DFT results

## Au3Al3Se5S in Cm
DFT-PBEsol results
remark: doubtful
electron effective mass m*: 0.30 m₀